{"formula": "SrZn₂As₂", "sg": "#164", "xc": "r2SCAN", "ΔH_f [eV atom⁻¹]": -0.81}
{"formula": "Ag₂CuPS₄", "sg": "#82", "case": "(001) surface plane", "xc": "r2SCAN", "remark": "may be polar", "surface energy γ [J m-2]": 1.01}
{"formula": "Mg₂ZnO₃", "sg": "#36", "xc": "HSE06", "ΔH_f [eV atom⁻¹]": -2.32}
{"formula": "CaBi₂Ta₂O₉ (calcium bismuth tantalate)", "sg": "#36", "case": "neutral O vacancy defect (Vac_O), O-rich", "xc": "r2SCAN", "E_f [eV]": 3.88}
{"formula": "V₂GaC", "sg": "#194", "xc": "revTPSS", "volume [Å^3/atom]": 11.7}
{"formula": "beta-GaS", "sg": "P63/mmc", "xc": "DD-RSH-CAM with spin-orbit coupling", "computed DD-RSH-CAM E_g(min. direct) − E_g(fundamental) [eV]": 0.41}
{"formula": "beta-zinc diphosphide", "sg": "#14", "case": "neutral Zn vacancy defect (Vac_Zn)", "xc": "r2SCAN", "total magnetic moment change ΔM upon vacancy formation [μB]": 0.00}
{"formula": "RhAs₂ (rhodium diarsenide)", "sg": "#14", "xc": "r2SCAN", "density [g/cm³]": 8.01, "energy relative to competing phases [meV per atom]": -64, "atomisation energy per atom [eV atom⁻¹]": 4.29, "observed": "density = 8.127 g/cm³ (arsenopyrite, 298 K)"}
{"formula": "Ba2AuScO4", "sg": "P4/mmm", "xc": "r2SCAN", "ionisation energy of a hydrogen-like donor [meV]": 89.0, "effective Bohr radius of a hydrogenic donor [angstrom]": 4.6, "effective static dielectric constant seen by a point charge": 18.8}
{"formula": "BaCdAsF", "sg": "#129", "xc": "HSE06+D3", "total magnetic moment per atom [Bohr magnetons per atom]": 0.00}
{"formula": "In4As3Se", "sg": "Pm-3m", "case": "(110) surface", "xc": "r²SCAN+rVV10", "surface energy γ [J m-2]": 0.69}
{"formula": "Rh₂MnSb", "sg": "#139", "xc": "r2SCAN", "largest atom-resolved magnetic moment [μB]": 3.97, "saturation magnetization [T]": 0.85, "absolute DOS spin polarization at E_F [%]": 5, "energetic preference for ferromagnetism over the lowest-lying alternative ordering [meV per magnetic atom]": 16}
{"formula": "YFe₂B₂", "sg": "#139", "xc": "r2SCAN", "rigidity modulus [GPa]": 86, "Young's modulus [GPa]": 215}
{"formula": "Ba2SmNbO6", "sg": "Fm-3m", "xc": "r2SCAN", "ΔH_f [eV atom⁻¹]": -3.33}
{"formula": "Ca₂Ga₂GeO₇", "sg": "#4", "case": "(001) surface plane", "xc": "r²SCAN+rVV10", "surface energy γ [J m-2]": 1.35}
{"formula": "ZnV₂O₆ (zinc metavanadate)", "sg": "#60", "xc": "py-sc-fermi, on r²SCAN's energies with HSE06's band edges", "remark": "or more", "log10 of the dissolved donor concentration in cm⁻³": 21.5}